r²SCAN with a full core hole run on a-InGaZnO (In:Ga:Zn = 5:1:3), O atom (neighbours Zn at 2.05 Å (which has 4 O), In at 2.15 Å (6 O), In at 2.21 Å (5 O), In at 2.27 Å (6 O); 2.4 Å from the defect) at an O vacancy (charge +2; the missing O was bonded to 4 In; nearest metals In at 2.2 Å, In at 2.4 Å, In at 2.4 Å, In at 2.4 Å and Zn at 3.6 Å) (remark: such values missed their lab check; a learned potential made the glass) finished: oxygen K-edge absorption threshold shift ΔE relative to the same atom in the absence of the defect = 0.13 eV, O K-edge XAS centroid shift vs. the same atom in the defect-free structure = -0.35 eV
r²SCAN with a full core hole run on a-InGaZnO4 cooled at a rate of 270 × 10¹² K/s, O atom (neighbours Ga at 1.91 Å (which has 4 O), Zn at 1.97 Å (4 O), Zn at 2.05 Å (5 O), In at 2.63 Å (6 O); 1.75 Å from the defect) at an O vacancy (charge +2; the missing O was bonded to 1 In, 1 Ga and 1 Zn; nearest metals Ga at 1.7 Å, Zn at 2.4 Å, In at 2.9 Å, Zn at 3.1 Å and In at 3.6 Å) (remark: such values missed their lab check; a learned potential made the glass; the structure isn't a minimum in HSE06) finished: oxygen K-edge absorption threshold shift ΔE relative to the same atom in the absence of the defect = -0.61 eV, O K-edge XAS centroid shift vs. the same atom in the defect-free structure = -0.48 eV
r²SCAN with half a core hole run on amorphous In-Ga-Zn oxide (In:Ga:Zn = 4:1:1), O atom (neighbours In at 2.03 Å (which has 4 O), In at 2.14 Å (4 O), In at 2.17 Å (6 O); 2.0 Å from the defect) at an O vacancy (charge +2; the missing O was bonded to 4 In; nearest metals In at 2.2 Å, In at 2.2 Å, In at 2.7 Å, In at 3.4 Å and In at 3.7 Å) (remark: such values missed their lab check; a learned potential made the glass; includes a lasting rearrangement of the glass) finished: oxygen K-edge absorption threshold shift ΔE relative to the same atom in the absence of the defect = 0.09 eV, O K-edge XAS centroid shift vs. the same atom in the defect-free structure = -0.38 eV
r²SCAN with half a core hole run on a-InGaZnO (In:Ga:Zn = 2:1:1), O atom (of a hydroxyl; neighbours Zn at 2.01 Å (which has 4 O), In at 2.29 Å (6 O), In at 2.40 Å (5 O); H at 0.993 Å; 0.99 Å from the defect) at interstitial H (charge +1; as a hydroxyl; nearest metals Zn at 2.3 Å, Zn at 2.3 Å, In at 2.6 Å, Ga at 2.8 Å and In at 3.0 Å) (remark: such values missed their lab check; a learned potential made the glass) finished: oxygen K-edge absorption threshold shift ΔE relative to the same atom in the absence of the defect = 1.80 eV, O K-edge XAS centroid shift vs. the same atom in the defect-free structure = 1.75 eV